Relaxed structures from a DFT study of these cases:
- a regular C-C bond with added S near the interface of SiO2 on the polar faces of 4H-SiC (model 4)
- a regular C-C bond near the interface of SiO2 on the polar faces of 4H-SiC (model 4)

They can include metastable forms and reference structures, such as a clean host or a free molecule. Learned potentials proposed many of the starting structures, and made any amorphous part.

A periodic cell (C92H8O62SSi118), relaxed in r2SCAN:
281
Lattice="11.0972 0 0 -0.4268 11.089 0 -0.2095 -0.4619 25.8273" pbc="T T T"
C 8.883 4.111 0.647
C 10.21 9.205 0.552
C 1.643 0.384 0.707
C 9.734 1.114 0.716
C 6.709 1.909 0.685
C 0.76 3.32 0.707
C 7.173 9.954 0.688
C 4.177 10.657 0.739
C 3.765 2.566 0.826
C 5.917 4.707 0.808
C 2.942 5.525 0.776
C -0.048 6.269 0.759
C 8.04 7.024 0.789
C 5.066 7.728 0.824
C 2.179 8.552 0.761
Si 6.311 0.144 1.255
Si 0.347 1.599 1.34
Si 8.446 2.362 1.297
Si 10.591 4.559 1.34
Si 1.675 6.779 1.302
Si 9.764 7.511 1.306
Si 0.8 9.738 1.307
Si 8.916 10.45 1.256
Si 3.345 0.833 1.374
Si 2.475 3.808 1.354
Si 7.623 5.295 1.371
Si 4.64 5.998 1.361
Si 6.765 8.229 1.383
Si 5.441 3.048 1.513
Si 3.837 8.963 1.512
C 6.342 0.122 3.194
C 0.357 1.591 3.23
C 8.463 2.341 3.21
C 10.597 4.549 3.234
C 1.657 6.782 3.217
C 9.758 7.516 3.214
C 0.79 9.718 3.212
C 8.905 10.454 3.179
C 3.349 0.84 3.264
C 5.47 3.053 3.347
C 2.485 3.805 3.254
C 7.617 5.286 3.261
C 4.649 6.01 3.263
C 6.768 8.249 3.266
C 3.804 8.98 3.346
Si 9.742 1.097 3.835
Si -0.059 6.283 3.843
Si 10.177 9.231 3.844
Si 7.194 9.979 3.844
Si 1.636 0.356 3.863
Si 6.772 1.826 3.884
Si 3.753 2.566 3.91
Si 0.777 3.316 3.867
Si 8.896 4.054 3.869
Si 5.917 4.791 3.91
Si 2.926 5.534 3.864
Si 8.054 7.017 3.87
Si 5.078 7.736 3.914
Si 2.07 8.491 3.88
Si 4.222 10.721 3.894
C 9.739 1.097 5.734
C -0.067 6.276 5.736
C 10.173 9.236 5.735
C 7.188 9.98 5.743
C 1.637 0.359 5.753
C 6.767 1.832 5.774
C 3.767 2.571 5.786
C 0.778 3.312 5.753
C 8.894 4.05 5.757
C 5.914 4.793 5.785
C 2.922 5.534 5.753
C 8.044 7.013 5.758
C 5.064 7.747 5.787
C 2.063 8.494 5.762
C 4.213 10.72 5.777
Si 8.041 0.605 6.4
Si 5.059 1.347 6.419
Si 2.059 2.089 6.398
Si 10.17 2.817 6.387
Si 7.193 3.558 6.408
Si 4.2 4.299 6.398
Si 1.21 5.04 6.373
Si 9.324 5.778 6.378
Si 6.337 6.516 6.409
Si 3.347 7.257 6.393
Si 0.353 8.002 6.378
Si 8.464 8.746 6.374
Si 5.487 9.481 6.405
Si 2.498 10.221 6.39
Si 10.595 10.961 6.371
C 11.02 -0.12 8.26
C 8.033 0.608 8.298
C 5.058 1.344 8.32
C 2.064 2.098 8.29
C 10.167 2.815 8.287
C 7.192 3.56 8.306
C 4.204 4.294 8.285
C 1.209 5.038 8.26
C 9.316 5.779 8.269
C 6.321 6.516 8.294
C 3.342 7.253 8.282
C 0.349 8.005 8.27
C 8.454 8.749 8.265
C 5.48 9.482 8.307
C 2.496 10.222 8.281
Si 1.635 0.371 8.883
Si 9.735 1.09 8.923
Si 3.778 2.579 8.93
Si 0.772 3.325 8.908
Si 8.903 4.057 8.921
Si 5.904 4.786 8.923
Si 2.918 5.517 8.892
Si -0.07 6.267 8.879
Si 8.028 7.018 8.88
Si 5.043 7.755 8.922
Si 2.066 8.491 8.891
Si 10.161 9.249 8.877
Si 7.187 9.978 8.933
Si 4.197 10.707 8.946
Si 6.764 1.842 8.952
C 1.631 0.379 10.745
C 8.022 7.026 10.743
C 10.159 9.255 10.749
C 9.724 1.083 10.823
C 3.783 2.573 10.831
C 0.76 3.329 10.798
C 8.906 4.066 10.819
C 5.902 4.783 10.814
C 2.919 5.497 10.766
C -0.065 6.269 10.751
C 5.034 7.758 10.817
C 2.063 8.486 10.768
C 7.18 9.984 10.836
C 6.765 1.851 10.856
C 4.19 10.705 10.857
Si 9.747 7.517 11.311
Si 0.779 9.739 11.339
Si 3.321 0.861 11.44
Si 0.337 1.592 11.396
Si 2.475 3.771 11.429
Si 7.617 5.307 11.398
Si 4.611 6.02 11.411
Si 1.653 6.74 11.363
Si 6.753 8.256 11.428
Si 6.332 0.131 11.496
Si 8.486 2.348 11.482
Si 5.478 3.067 11.509
Si 10.602 4.585 11.475
Si 3.739 8.975 11.484
Si 8.889 10.44 11.5
C 9.757 7.521 13.123
C 1.701 6.673 13.208
C 0.786 9.735 13.176
C 3.23 0.915 13.331
C 0.319 1.58 13.252
C 2.437 3.648 13.321
C 7.647 5.362 13.263
C 4.601 6.019 13.287
C 6.758 8.255 13.321
C 6.328 0.163 13.403
C 8.557 2.37 13.394
C 5.702 3.15 13.437
C 3.713 8.989 13.447
C 10.596 4.636 13.474
C 8.891 10.403 13.52
Si 1.554 0.315 13.846
Si 8.124 7.064 13.807
Si 0.705 3.295 13.945
Si 5.968 4.921 13.891
Si 2.929 5.415 13.898
Si -0.007 6.481 13.926
Si 5.058 7.732 13.941
Si 1.885 8.409 13.928
Si 10.317 9.085 13.936
Si 9.774 1.081 13.98
Si 6.904 1.861 14.043
C 3.115 2.358 13.991
Si 8.864 4.154 14.019
Si 4.149 10.778 13.998
Si 7.11 9.95 14.064
S 4.585 2.77 14.809
H 2.538 2.196 14.902
C 0.358 8.007 15.154
O 8.442 7.042 15.423
O 1.404 0.405 15.502
O 5.891 5.101 15.516
O 2.843 5.442 15.527
O 9.985 1.136 15.624
O 0.715 3.013 15.594
O 8.623 4.419 15.645
O 5.318 7.61 15.57
O 4.2 10.599 15.633
O 7.175 1.912 15.671
O 6.762 9.891 15.697
Si 0.376 1.506 16.167
H 0.362 8.055 16.236
Si 8.483 5.821 16.496
Si 5.68 6.341 16.541
Si 5.435 10.213 16.617
Si 2.961 5.509 17.13
Si 6.834 1.84 17.248
O 9.835 5.797 17.377
O 7.11 6.179 17.358
O 6.189 0.404 17.539
O 4.36 6.293 17.488
O 5.723 2.961 17.6
O 1.507 6.109 17.559
O 0.518 1.457 17.749
O 4.928 9.186 17.791
O 3.291 4.105 17.872
Si 0.026 6.238 18.232
O 8.107 1.912 18.261
Si 4.579 3.453 18.63
O -0.293 7.794 18.58
Si 0.269 0.901 19.241
O -0.564 10.406 19.186
Si 4.611 9.628 19.331
O 3.935 -0.286 19.43
O 3.888 2.254 19.416
O 0.079 5.266 19.549
Si 0.018 8.971 19.646
O 5.424 4.349 19.703
Si 8.556 1.956 19.829
O 1.617 9.028 19.805
O 10.179 1.808 19.88
O 5.968 10.084 20.026
O 1.65 1.005 20.073
Si 3.265 0.986 20.15
O 2.291 6.485 20.249
O 4.072 8.383 20.228
O 7.948 3.374 20.38
Si 2.568 8.035 20.656
O 8.035 0.76 20.807
Si 1.116 5.47 20.757
Si 6.473 3.89 20.863
O 8.241 9.241 20.933
O -0.509 8.494 21.103
Si 7.092 10.351 21.112
O 1.837 4.162 21.394
O 5.841 2.593 21.587
O 3.682 1.092 21.724
O 8.601 6.733 21.737
Si 9.163 8.249 21.801
O 6.571 5.126 21.896
O 0.42 6.183 22.034
O 2.174 8.213 22.235
Si 4.6 2.163 22.506
O 6.568 10.068 22.621
Si 7.511 6.101 22.763
O 3.813 3.512 22.938
Si 2.465 4.366 22.897
Si 1.407 7.021 23.046
O 2.627 5.943 23.317
O 6.647 7.371 23.379
O 9.188 8.561 23.407
Si 6.255 8.936 23.741
O 5.215 1.535 23.876
O 8.255 5.176 23.909
O 7.659 2.548 24.05
O 4.647 9.024 23.952
O 2.974 -0.347 24.139
O 0.989 1.42 24.106
O 10.128 3.253 24.093
O 1.49 3.905 24.074
O -0.011 10.046 24.072
O 0.331 7.456 24.18
Si 10.376 8.671 24.515
Si 8.66 3.726 24.585
Si 1.475 -0.004 24.678
Si 0.479 2.838 24.687
Si 6.274 2.271 24.859
Si 3.469 9.62 24.873
O 7.045 9.452 25.062
O 5.738 3.83 25.216
O 2.453 8.323 25.198
H 9.529 0.662 25.443
H 2.769 5.072 25.513
H -0.262 5.789 25.492
H 7.788 6.564 25.527
H 3.621 2.116 25.56
H 4.798 7.271 25.559

A periodic cell (C92H8O62SSi118), relaxed in r2SCAN:
281
Lattice="11.0972 0 0 -0.4268 11.089 0 -0.2095 -0.4619 25.8273" pbc="T T T"
C 10.209 9.206 0.553
C 1.643 0.383 0.707
C 9.734 1.113 0.717
C 6.71 1.909 0.687
C 0.76 3.32 0.707
C 8.883 4.109 0.65
C 7.173 9.955 0.69
C 4.177 10.656 0.739
C 3.765 2.565 0.826
C 5.917 4.707 0.81
C 2.942 5.524 0.775
C -0.049 6.269 0.758
C 8.04 7.024 0.792
C 5.066 7.727 0.824
C 2.178 8.551 0.761
Si 6.311 0.144 1.256
Si 0.347 1.598 1.34
Si 8.447 2.361 1.299
Si 10.591 4.559 1.341
Si 1.675 6.778 1.301
Si 9.764 7.511 1.306
Si 0.8 9.738 1.307
Si 8.916 10.45 1.259
Si 3.345 0.832 1.373
Si 2.475 3.808 1.353
Si 7.624 5.295 1.372
Si 4.639 5.998 1.361
Si 6.765 8.23 1.384
Si 5.441 3.048 1.514
Si 3.837 8.962 1.511
C 6.342 0.121 3.195
C 0.357 1.59 3.23
C 8.464 2.341 3.212
C 10.597 4.549 3.234
C 1.656 6.782 3.216
C 9.758 7.516 3.215
C 0.789 9.717 3.211
C 8.906 10.454 3.182
C 3.348 0.838 3.263
C 5.471 3.052 3.347
C 2.484 3.805 3.252
C 7.618 5.286 3.261
C 4.649 6.01 3.262
C 6.769 8.249 3.266
C 3.803 8.978 3.345
Si 9.744 1.096 3.838
Si -0.06 6.283 3.844
Si 10.177 9.231 3.846
Si 7.195 9.979 3.845
Si 1.635 0.354 3.862
Si 6.773 1.825 3.884
Si 3.752 2.565 3.907
Si 0.777 3.316 3.866
Si 8.897 4.054 3.871
Si 5.918 4.791 3.908
Si 2.925 5.534 3.861
Si 8.055 7.017 3.87
Si 5.078 7.735 3.912
Si 2.069 8.49 3.879
Si 4.222 10.719 3.892
C 9.741 1.096 5.738
C 2.92 5.535 5.749
C -0.068 6.276 5.738
C 10.173 9.235 5.739
C 7.19 9.978 5.745
C 1.635 0.357 5.751
C 6.77 1.83 5.772
C 3.765 2.57 5.781
C 0.776 3.313 5.751
C 8.896 4.049 5.759
C 5.916 4.792 5.782
C 8.046 7.013 5.758
C 5.064 7.747 5.784
C 2.062 8.494 5.761
C 4.213 10.717 5.773
Si 8.044 0.603 6.4
Si 5.06 1.345 6.41
Si 2.055 2.087 6.391
Si 10.171 2.817 6.393
Si 7.195 3.556 6.407
Si 4.2 4.3 6.388
Si 1.209 5.04 6.372
Si 9.323 5.776 6.382
Si 6.338 6.516 6.405
Si 3.347 7.258 6.389
Si 0.352 8.001 6.38
Si 8.465 8.743 6.38
Si 5.489 9.48 6.402
Si 2.497 10.221 6.388
Si 10.595 10.96 6.378
C 11.021 -0.122 8.271
C 8.038 0.605 8.299
C 5.058 1.341 8.305
C 2.057 2.096 8.277
C 10.169 2.816 8.297
C 7.193 3.557 8.305
C 4.202 4.295 8.269
C 1.208 5.039 8.258
C 9.315 5.775 8.274
C 6.323 6.516 8.289
C 3.344 7.256 8.276
C 0.348 8.003 8.274
C 8.457 8.743 8.275
C 5.484 9.481 8.303
C 2.496 10.223 8.28
Si 1.638 0.373 8.887
Si 9.737 1.091 8.934
Si 6.763 1.836 8.941
Si 3.77 2.576 8.897
Si 0.778 3.328 8.913
Si 8.902 4.054 8.93
Si 5.902 4.787 8.909
Si 2.919 5.521 8.881
Si -0.072 6.265 8.882
Si 8.028 7.011 8.89
Si 5.046 7.755 8.916
Si 2.065 8.492 8.889
Si 10.163 9.246 8.889
Si 7.19 9.975 8.936
Si 4.2 10.704 8.936
C 2.921 5.506 10.749
C 1.638 0.386 10.756
C 9.725 1.088 10.841
C 6.759 1.839 10.84
C 3.771 2.57 10.772
C 0.774 3.335 10.812
C 8.903 4.06 10.834
C 5.893 4.782 10.792
C -0.069 6.265 10.755
C 8.019 7.011 10.759
C 5.04 7.757 10.81
C 2.061 8.487 10.764
C 10.165 9.251 10.768
C 7.187 9.98 10.841
C 4.195 10.698 10.844
Si 9.744 7.508 11.325
Si 3.343 0.868 11.424
Si 0.342 1.602 11.406
Si 5.453 3.058 11.441
Si 2.503 3.781 11.422
Si 7.596 5.285 11.412
Si 4.607 6.022 11.397
Si 1.649 6.741 11.354
Si 6.757 8.251 11.432
Si 0.79 9.746 11.351
Si 6.331 0.119 11.493
Si 8.462 2.344 11.489
Si 10.607 4.579 11.489
Si 3.741 8.966 11.472
Si 8.893 10.441 11.513
C 9.738 7.506 13.142
C 1.683 6.685 13.197
C 0.827 9.79 13.193
C 3.371 1.007 13.343
C 0.317 1.607 13.263
C 2.611 3.655 13.337
C 7.559 5.275 13.294
C 4.586 6.027 13.27
C 6.763 8.248 13.325
C 6.325 0.125 13.406
C 8.44 2.36 13.409
C 5.299 3.014 13.358
C 3.716 8.96 13.43
C 10.632 4.606 13.489
C 8.899 10.409 13.537
C 3.759 2.54 13.787
Si 8.086 7.017 13.82
Si 1.621 0.407 13.853
Si 5.808 4.786 13.894
Si 2.921 5.459 13.897
Si -0.013 6.474 13.935
Si 5.072 7.709 13.928
Si 1.888 8.417 13.924
Si 10.331 9.099 13.94
Si 9.741 1.103 13.992
Si 6.717 1.866 14.049
Si 0.823 3.279 13.964
Si 8.851 4.114 14.024
Si 4.166 10.725 13.979
Si 7.12 9.941 14.08
C 0.366 8.011 15.151
O 8.424 6.993 15.431
O 1.406 0.425 15.506
O 5.687 4.935 15.524
O 2.81 5.483 15.531
O 5.361 7.527 15.545
O 9.978 1.188 15.632
S 3.934 2.491 15.597
O 0.776 3.017 15.607
O 4.193 10.502 15.608
O 7.008 1.972 15.669
O 8.616 4.37 15.651
O 6.766 9.899 15.717
H 3.03 1.543 15.871
Si 0.379 1.532 16.172
H 0.372 8.069 16.233
Si 8.462 5.766 16.495
Si 5.623 6.237 16.51
Si 5.423 10.209 16.623
Si 2.912 5.526 17.145
Si 6.745 1.877 17.263
O 7.054 6.053 17.307
O 9.792 5.772 17.402
O 6.091 0.435 17.525
O 1.454 6.134 17.549
O 4.323 6.3 17.478
O 5.722 3.029 17.747
O 0.524 1.456 17.753
O 4.926 9.185 17.799
O 3.22 4.181 18.005
O 8.063 1.885 18.231
Si -0.017 6.237 18.243
O -0.35 7.79 18.591
Si 4.521 3.508 18.722
Si 0.244 0.901 19.241
O 10.507 10.407 19.18
Si 4.593 9.633 19.334
O 3.912 -0.282 19.44
O 3.838 2.262 19.443
O 0.06 5.26 19.555
Si -0.01 8.971 19.643
O 10.142 1.813 19.85
Si 8.516 1.953 19.799
O 5.337 4.399 19.816
O 1.592 9.017 19.782
O 5.949 10.087 20.03
O 1.616 0.993 20.093
Si 3.233 0.983 20.169
O 2.274 6.483 20.241
O 4.051 8.385 20.224
O 7.897 3.372 20.344
Si 2.546 8.034 20.643
O 8.016 0.763 20.797
Si 1.106 5.466 20.755
Si 6.447 3.889 20.897
O 8.228 9.243 20.932
O 10.579 8.507 21.111
Si 7.079 10.355 21.111
O 1.83 4.162 21.395
O 5.83 2.575 21.605
O 3.66 1.084 21.741
O 8.596 6.738 21.744
Si 9.152 8.257 21.805
O 6.587 5.104 21.946
O 0.41 6.183 22.032
O 2.157 8.217 22.223
Si 4.583 2.153 22.52
O 6.564 10.069 22.624
Si 7.522 6.102 22.785
O 3.798 3.505 22.949
Si 2.456 4.37 22.897
Si 1.397 7.024 23.039
O 2.621 5.949 23.309
O 6.653 7.371 23.395
O 9.179 8.571 23.41
Si 6.255 8.938 23.746
O 5.204 1.531 23.891
O 8.28 5.186 23.928
O 7.652 2.556 24.048
O 4.646 9.019 23.953
O 2.974 -0.354 24.138
O 1.008 1.427 24.106
O 10.123 3.233 24.095
O 1.474 3.922 24.075
O -0.018 10.056 24.073
O 0.326 7.463 24.175
Si 10.372 8.678 24.515
Si 8.662 3.723 24.59
Si 1.477 -0.003 24.678
Si 0.48 2.838 24.688
Si 6.271 2.273 24.861
Si 3.468 9.616 24.873
O 7.042 9.462 25.064
O 5.736 3.832 25.218
O 2.451 8.32 25.198
H 9.528 0.661 25.444
H 2.769 5.072 25.512
H -0.264 5.791 25.491
H 7.789 6.564 25.53
H 3.621 2.116 25.56
H 4.799 7.271 25.559

A periodic cell (C92H8O62SSi118), relaxed in r2SCAN:
281
Lattice="11.0972 0 0 -0.4268 11.089 0 -0.2095 -0.4619 25.8273" pbc="T T T"
C 10.209 9.207 0.557
C 1.642 0.385 0.711
C 9.734 1.115 0.721
C 6.709 1.91 0.69
C 0.76 3.322 0.711
C 8.883 4.11 0.654
C 7.172 9.957 0.693
C 4.177 10.657 0.743
C 3.765 2.566 0.831
C 5.917 4.709 0.814
C 2.942 5.525 0.779
C -0.049 6.271 0.762
C 8.04 7.025 0.796
C 5.066 7.729 0.828
C 2.178 8.552 0.765
Si 6.311 0.145 1.26
Si 0.347 1.6 1.344
Si 8.447 2.363 1.303
Si 10.591 4.56 1.345
Si 1.675 6.779 1.305
Si 9.764 7.513 1.311
Si 0.8 9.739 1.311
Si 8.916 10.451 1.262
Si 3.345 0.833 1.377
Si 2.476 3.809 1.357
Si 7.624 5.296 1.376
Si 4.64 5.999 1.365
Si 6.765 8.231 1.387
Si 5.441 3.049 1.518
Si 3.837 8.963 1.515
C 6.343 0.122 3.199
C 0.358 1.591 3.235
C 8.465 2.341 3.216
C 10.598 4.55 3.238
C 1.656 6.783 3.22
C 9.759 7.517 3.219
C 0.789 9.718 3.216
C 8.907 10.454 3.186
C 3.349 0.839 3.267
C 2.485 3.805 3.257
C 7.619 5.287 3.266
C 4.65 6.01 3.267
C 6.769 8.25 3.269
C 3.804 8.979 3.349
C 5.471 3.053 3.352
Si 9.744 1.097 3.842
Si -0.059 6.284 3.849
Si 7.196 9.979 3.849
Si 1.636 0.355 3.867
Si 6.773 1.826 3.888
Si 3.753 2.566 3.912
Si 0.777 3.317 3.87
Si 8.898 4.054 3.875
Si 5.919 4.791 3.913
Si 2.926 5.535 3.866
Si 8.056 7.018 3.874
Si 5.079 7.736 3.916
Si 2.069 8.491 3.883
Si 10.178 9.232 3.85
Si 4.222 10.719 3.896
C 9.743 1.096 5.743
C -0.066 6.276 5.742
C 10.174 9.236 5.743
C 7.192 9.978 5.749
C 1.637 0.358 5.756
C 6.771 1.83 5.777
C 3.766 2.57 5.785
C 0.777 3.313 5.756
C 8.897 4.049 5.763
C 5.917 4.792 5.787
C 2.921 5.535 5.753
C 8.047 7.013 5.763
C 5.066 7.747 5.789
C 2.063 8.494 5.765
C 4.214 10.717 5.778
Si 8.046 0.603 6.405
Si 5.061 1.345 6.415
Si 2.057 2.087 6.396
Si 10.172 2.817 6.397
Si 7.196 3.556 6.411
Si 4.201 4.3 6.394
Si 1.211 5.04 6.377
Si 9.325 5.776 6.386
Si 6.339 6.516 6.41
Si 3.348 7.258 6.394
Si 0.354 8.002 6.385
Si 8.467 8.743 6.384
Si 5.491 9.48 6.406
Si 2.498 10.221 6.393
Si 10.597 10.96 6.383
C 11.024 -0.122 8.277
C 8.04 0.604 8.303
C 5.06 1.341 8.311
C 2.059 2.096 8.283
C 10.171 2.815 8.303
C 7.194 3.557 8.309
C 4.203 4.295 8.275
C 1.21 5.039 8.263
C 9.317 5.774 8.278
C 6.325 6.515 8.294
C 3.345 7.256 8.281
C 0.35 8.002 8.278
C 8.46 8.742 8.279
C 5.486 9.48 8.307
C 2.497 10.222 8.285
Si 1.64 0.374 8.894
Si 9.739 1.09 8.94
Si 6.765 1.836 8.945
Si 3.772 2.576 8.904
Si 0.779 3.327 8.92
Si 8.903 4.053 8.935
Si 5.903 4.785 8.915
Si 2.92 5.52 8.887
Si -0.07 6.265 8.886
Si 8.03 7.01 8.894
Si 5.048 7.753 8.921
Si 2.067 8.492 8.894
Si 10.166 9.246 8.894
Si 7.193 9.974 8.938
Si 4.201 10.703 8.94
C 1.642 0.386 10.763
C 9.728 1.087 10.846
C 6.762 1.838 10.843
C 3.773 2.569 10.779
C 0.776 3.335 10.819
C 8.905 4.059 10.838
C 5.893 4.78 10.799
C 2.922 5.505 10.756
C -0.067 6.265 10.759
C 8.021 7.009 10.763
C 5.042 7.755 10.815
C 2.064 8.486 10.77
C 10.168 9.251 10.772
C 7.191 9.977 10.842
C 4.198 10.696 10.847
Si 9.746 7.508 11.329
Si 3.346 0.867 11.432
Si 0.346 1.601 11.415
Si 2.505 3.781 11.429
Si 7.597 5.283 11.418
Si 4.609 6.019 11.405
Si 1.65 6.74 11.36
Si 6.76 8.249 11.434
Si 0.793 9.748 11.359
Si 6.337 0.116 11.489
Si 8.466 2.342 11.495
Si 5.454 3.054 11.451
Si 10.607 4.58 11.493
Si 3.743 8.964 11.474
Si 8.897 10.44 11.516
C 9.739 7.507 13.145
C 1.684 6.686 13.205
C 0.831 9.793 13.2
C 0.32 1.605 13.271
C 2.608 3.659 13.345
C 7.558 5.273 13.299
C 4.587 6.024 13.279
C 6.766 8.245 13.327
C 6.332 0.121 13.398
C 3.377 1.006 13.353
C 8.443 2.358 13.419
C 5.295 3.008 13.372
C 3.718 8.957 13.437
C 10.628 4.61 13.488
C 8.902 10.407 13.537
C 3.752 2.544 13.803
Si 8.088 7.014 13.821
Si 1.627 0.41 13.879
Si 5.808 4.78 13.909
Si 2.921 5.463 13.904
Si -0.014 6.474 13.939
Si 5.076 7.707 13.932
Si 1.885 8.419 13.931
Si 10.334 9.101 13.943
Si 9.745 1.097 14.006
Si 6.717 1.867 14.035
Si 0.806 3.279 13.974
Si 8.85 4.116 14.031
Si 4.174 10.717 13.958
Si 7.128 9.938 14.075
C 0.364 8.011 15.156
O 8.422 6.993 15.432
O 1.387 0.411 15.516
O 5.705 4.956 15.534
O 2.813 5.471 15.543
O 9.972 1.166 15.644
S 3.649 2.581 15.621
O 0.687 3.037 15.611
O 5.361 7.543 15.551
O 4.22 10.554 15.603
O 6.928 1.967 15.666
O 8.607 4.369 15.658
O 6.776 9.897 15.716
H 4.163 1.369 15.863
Si 0.381 1.529 16.178
H 0.366 8.073 16.237
Si 8.46 5.768 16.5
Si 5.63 6.253 16.518
Si 5.442 10.208 16.626
Si 2.911 5.553 17.159
Si 6.729 1.885 17.27
O 7.058 6.069 17.32
O 9.796 5.776 17.399
O 6.107 0.429 17.538
O 4.326 6.32 17.483
O 1.455 6.168 17.55
O 5.671 3.009 17.735
O 0.521 1.464 17.762
O 4.914 9.191 17.793
O 3.206 4.215 18.031
O 8.049 1.92 18.229
Si -0.019 6.247 18.245
O -0.364 7.796 18.601
Si 4.502 3.516 18.732
Si 0.237 0.906 19.244
O 10.495 10.412 19.185
Si 4.586 9.642 19.331
O 3.913 -0.266 19.438
O 3.809 2.283 19.464
O 0.064 5.264 19.55
Si -0.019 8.978 19.649
Si 8.509 1.964 19.799
O 5.345 4.4 19.81
O 1.584 9.023 19.782
O 10.133 1.817 19.851
O 5.948 10.078 20.025
O 1.604 0.988 20.106
Si 3.222 0.988 20.177
O 2.274 6.489 20.242
O 4.042 8.394 20.219
O 7.898 3.38 20.357
Si 2.539 8.041 20.644
O 8.001 0.767 20.785
Si 1.106 5.47 20.754
Si 6.444 3.894 20.902
O 8.227 9.25 20.937
O 10.576 8.515 21.12
Si 7.073 10.357 21.109
O 1.829 4.166 21.397
O 5.824 2.58 21.606
O 3.657 1.082 21.748
O 8.592 6.743 21.748
Si 9.149 8.262 21.811
O 6.58 5.11 21.951
O 0.408 6.186 22.03
O 2.153 8.221 22.224
Si 4.579 2.155 22.523
O 6.557 10.074 22.622
Si 7.519 6.106 22.788
Si 2.453 4.373 22.899
O 3.795 3.507 22.951
Si 1.394 7.027 23.039
O 2.618 5.952 23.31
O 6.65 7.376 23.398
O 9.175 8.575 23.416
Si 6.253 8.943 23.748
O 5.203 1.534 23.893
O 8.277 5.188 23.931
O 4.644 9.022 23.956
O 2.972 -0.351 24.143
O 1.005 1.429 24.11
O 7.651 2.558 24.051
O 10.122 3.237 24.099
O 1.472 3.924 24.078
O -0.019 10.057 24.077
O 0.323 7.464 24.176
Si 10.37 8.68 24.519
Si 8.661 3.726 24.593
Si 1.476 -0.001 24.682
Si 0.478 2.841 24.692
Si 6.27 2.275 24.865
Si 3.467 9.618 24.878
O 7.04 9.469 25.066
O 5.736 3.833 25.222
O 2.45 8.323 25.202
H 9.528 0.663 25.448
H 2.769 5.073 25.516
H -0.263 5.792 25.495
H 7.79 6.565 25.534
H 3.621 2.117 25.564
H 4.799 7.272 25.562
